First-principles data

formula	space group	system	theory	remark	result
KOsOCl4	C2/m	sheet, 1 layer	r²SCAN+D3(BJ)	-	work function 6.95 eV
Al2PSb	No. 160	-	DFT-HSE06	-	computed largest spacing between adjacent energy levels near the Fermi level 1.035 eV; computed energy gap between occupied and unoccupied states 1.035 eV
ZnGa2Po4	No. 121	-	DFT-PBEsol	-	volume 32.2 Å³ per atom
Ga4AlN2P3 (11-20)	No. 160	5.4 Å thick film	PET-OMAD-S (machine-learned potential)	-	γ_surf 0.77 J m⁻²
D03 Fe3Ga	Fm-3m	Sn substituting for Fe (next to 4 Fe and 4 Ga), 1 in 24	DFT-r2SCAN	doubtful: the average over energy may be far from the value at the Fermi level itself, and can even change the other way	D(E) averaged from about 0.4 eV below to about 0.4 eV above E_F 0.658 states/eV per atom
KLa2TaO6	R3	Ti substituting for Ta, 1 in 4	DFT-PBEsol	-	computed largest spacing between adjacent energy levels near the Fermi level 3.413 eV; computed energy gap between occupied and unoccupied states 0.017 eV
Ti2WCu	No. 123	neutral Cu vacancy, 32-atom supercell	DFT-r2SCAN	-	D(E) averaged from about 0.4 eV below to about 0.4 eV above E_F 0.942 states/eV per atom
Ti2Ir2Co2ZnIn	No. 115	Ge on the In site, 1 out of 4	PBEsol+DMFT	-	largest persistent d-electron local moment in the paramagnet 0.562 μB; largest instantaneous d-shell moment m_inst 1.568 μB